ordered Ga0.5Al0.5P in R3m
functional: r²SCAN
remark: doubtful
CBM effective mass: 0.32 mₑ

ordered Ga0.25Al0.75Sb in P-4m2
functional: GLLB-SC
remark: doubtful
CBM effective mass: 0.16 mₑ

cubic potassium zinc trifluoride
functional: r²SCAN
CBM effective mass: 0.46 mₑ

HfSnS4 in I-4
functional: GLLB-SC
CBM effective mass: 0.62 mₑ

B3 beryllium telluride, -0.5% uniaxial strain along [111]
functional: PBE+SOC
CBM effective mass: 0.36 mₑ

YScGaN3 in P3m1
functional: GGA-PBEsol
CBM effective mass: 0.35 mₑ

MgCd2Te3 in P3m1
functional: DFT-LDA
CBM effective mass: 0.09 mₑ

InI in Cmcm, at 3 GPa
functional: GGA-PBEsol
CBM effective mass: 0.14 mₑ

calcium carbodiimide in R-3m, on the lattice of CdCN2
functional: GGA-PBEsol
remark: doubtful
CBM effective mass: 0.59 mₑ

GaB3P4 in P-43m
functional: GGA-PBEsol
remark: doubtful: the gap is so narrow that the bands may be inverted
CBM effective mass: 0.22 mₑ

diamond (carbon), +1.6% uniaxial strain along [001], other dimensions held
functional: GFN1-xTB (tight binding)
CBM effective mass: 0.38 mₑ
experiment: unstrained C (diamond, Fd-3m): electron mass = 0.386 m_e (single crystal, conductivity, time-resolved cyclotron resonance)

spinel magnesium gallium oxide
functional: GGA-PBEsol
CBM effective mass: 0.28 mₑ

rock-salt calcium monoselenide, +0.75% uniaxial strain along [001]
functional: optB88-vdW
remark: doubtful
CBM effective mass: 0.39 mₑ

3C-carborundum in F-43m, at 6 GPa
functional: GGA-PBEsol
CBM effective mass: 0.29 mₑ
experiment: SiC (zincblende, F-43m) at ambient pressure: electron mass = 0.31 m_e

CaF2 in Fm-3m, -1% biaxial strain in the (001) plane
functional: GGA-PBEsol
CBM effective mass: 0.55 mₑ

YLuV2O8 in I-4m2
functional: GGA-PBEsol
CBM effective mass: 1.10 mₑ

sodium indate in R-3m, -0.5% uniaxial strain along [0001]
functional: GGA-PBEsol
CBM effective mass: 0.27 mₑ

B2PSb in R3m, -3% uniaxial strain along [0001]
functional: PBE+D3
CBM effective mass: 0.35 mₑ

cristobalite-type BAsO4 in I-4, at 6 GPa
functional: GGA-PBE
CBM effective mass: 0.66 mₑ

2H-germanium carbide, at 3 GPa
functional: GFN1-xTB (tight binding)
CBM effective mass: 0.36 mₑ

rock-salt strontium monotelluride
functional: WC
CBM effective mass: 0.33 mₑ

rutile SnO2 in P42/mnm, -2.4% biaxial strain in the (001) plane
functional: PBE+rVV10L
CBM effective mass: 0.18 mₑ
experiment: unstrained SnO2 (P42/mnm): electron mass = 0.3 m_e (density-of-states)

ringwoodite (dimagnesium silicate), at 2.5 GPa
functional: GGA-PBEsol
CBM effective mass: 0.39 mₑ

stishovite (silicon(IV) oxide), -1.2% uniaxial strain along [110]
functional: GLLB-SC
CBM effective mass: 0.46 mₑ
experiment: SiO2 (amorphous): electron mass = 0.5 m_e (film, tunnelling effective mass, thermally grown thin oxide, Fowler-Nordheim tunnelling)